ZrCl4 adsorbed on bare tetragonal SrTiO3(001), TiO2-ended, coverage 0.83 per nm², intact; r2SCAN+rVV10 (remark: the real surface's reconstruction is left out); min. d(Zr–Sr), adsorbate Zr to surface Sr 3.18 Å; min. d(Cl–Ti), adsorbate Cl to surface Ti 2.39 Å; min. d(Zr–O), adsorbate Zr to surface O 2.12 Å; largest change in d(Zr–Cl) from the free to the adsorbed molecule 0.409 Å